Calculated properties

1. aqueous-phase [RuO3(OH)(H2O)]−, trigonal bipyramidal, triplet: ωB97M-V/SMD//B3LYP-D4 with no outer waters WBI_min(Ru–O_oxo) 1.25, maximum Ru–O(oxo) Wiberg bond index (WBI) 1.26, bond order between ruthenium and coordinated OH⁻ from Wiberg analysis 0.56, WBI(Ru–OH₂) 0.19